- thallium zirconium fluoride (Tl2ZrF6) (P-3m1), (0001) in-plane biaxial strain of +3%, no out-of-plane cell relaxation: DFT-r2SCAN lowest ω_opt(Γ) (< 0 if imaginary) -28.18 cm⁻¹, orientationally averaged electronic relative permittivity ε_r,∞ 2.801, static refractive index n(0) averaged over directions 1.674, optical birefringence (extraordinary minus ordinary) -0.038
- barium scandium gold oxide (Ba2ScAuO6) (Fm-3m): DFT-PBEsol lowest ω_opt(Γ) (< 0 if imaginary) 102.0 cm⁻¹, orientationally averaged electronic relative permittivity ε_r,∞ 6.462, orientation-averaged phonon thermal conductivity at 300 K 5.791 W/mK, average lattice thermal conductivity of the isotopically pure crystal at 300 K 5.808 W/mK, static refractive index n(0) averaged over directions 2.542, optical birefringence (extraordinary minus ordinary) 0.000
- 1T-platinum(IV) selenide: r2SCAN+D3(BJ) lowest ω_opt(Γ) (< 0 if imaginary) 176.8 cm⁻¹
- ordered Hg0.8Zn0.2S (I-4m2), +1% uniaxial deformation along [100], cell otherwise fixed: DFT-PBEsol lowest ω_opt(Γ) (< 0 if imaginary) 22.74 cm⁻¹
- ruthenium silicide (Ru2Si) (Fm-3m), at 12 gigapascals: DFT-r2SCAN lowest ω_opt(Γ) (< 0 if imaginary) 215.6 cm⁻¹
- Cs2Ga2As2O (C2/m), strained +6.75% in shear between [100] and [010]: SevenNet-l3i5 (machine-learned potential) lowest ω_opt(Γ) (< 0 if imaginary) 41.75 cm⁻¹
- calcium platinum germanide (CaPtGe) (Imm2): DFT-HSE06 lowest ω_opt(Γ) (< 0 if imaginary) 74.30 cm⁻¹
- ordered W0.25Mo0.75 (Immm): EAM (force field) lowest ω_opt(Γ) (< 0 if imaginary) 146.1 cm⁻¹
- WMoRu4Cu2 (Amm2): DFT-PBEsol lowest ω_opt(Γ) (< 0 if imaginary) 110.4 cm⁻¹, electron-phonon coupling strength λ 0.524, electron mean free path at 300 K 2.812 nm
- CaRhNiSi2 (I-4m2): HISS lowest ω_opt(Γ) (< 0 if imaginary) 177.1 cm⁻¹
- half-Heusler HfPdSn: HSE12s lowest ω_opt(Γ) (< 0 if imaginary) 154.0 cm⁻¹
- sodium silver lithium antimonide (NaAgLiSb) (P63mc), (0001) in-plane biaxial strain of +1%, no out-of-plane cell relaxation: DFT-r2SCAN (remark: doubtful) lowest ω_opt(Γ) (< 0 if imaginary) 24.91 cm⁻¹
- Sc2PdAu (P4/mmm): DFT-PBEsol lowest ω_opt(Γ) (< 0 if imaginary) 71.97 cm⁻¹, phonon contribution to the basal-plane electrical resistivity at 300 K 24.63 uOhm cm, ρ_ph(300 K) along c 24.16 uOhm cm, electron-phonon coupling strength λ 0.637, electron mean free path at 300 K 3.644 nm
- thallium sodium copper oxide (TlNa2CuO2) (I4mm): PET-MAD-S 1.6+D3(BJ) (machine-learned potential) lowest ω_opt(Γ) (< 0 if imaginary) 48.94 cm⁻¹
- Mn-Li compound MnLi5 (Cmmm): DFT-HSE06 (remark: not the ground state; doubtful: it relaxed to a cell whose proportions differ from the given one's by over 8%) lowest ω_opt(Γ) (< 0 if imaginary) 123.1 cm⁻¹
- lithium magnesium bromide (Li2MgBr4) (Cmmm): PBE0 lowest ω_opt(Γ) (< 0 if imaginary) 61.47 cm⁻¹
- beryllium silver tin telluride (BeAg2SnTe4) (I-42m): DFT-r2SCAN lowest ω_opt(Γ) (< 0 if imaginary) 37.99 cm⁻¹
- Zn6Te5S (Cm): r2SCAN+D3(BJ) lowest ω_opt(Γ) (< 0 if imaginary) 35.55 cm⁻¹
- Sc2SeP (P63/mmc): DFT-HSE06 lowest ω_opt(Γ) (< 0 if imaginary) 105.7 cm⁻¹
- Ir-Rh-Zn compound IrRh2Zn (I4/mmm): SevenNet-0 (machine-learned potential) (remark: doubtful: it relaxed to a cell whose proportions differ from the given one's by over 8%) lowest ω_opt(Γ) (< 0 if imaginary) 132.4 cm⁻¹
- In6N2P3As (P3m1): DFT-PBEsol lowest ω_opt(Γ) (< 0 if imaginary) 29.67 cm⁻¹
- zirconium titanium molybdenum nitride (ZrTi4MoN6) (P3m1): DFT-PBEsol lowest ω_opt(Γ) (< 0 if imaginary) 105.3 cm⁻¹
- lead chromium oxide (Pb2CrO4) (I4/mmm): DFT-r2SCAN lowest ω_opt(Γ) (< 0 if imaginary) -59.29 cm⁻¹
- SnSb (tin antimonide) (R3m), in the BiSb lattice: DFT-r2SCAN lowest ω_opt(Γ) (< 0 if imaginary) 102.4 cm⁻¹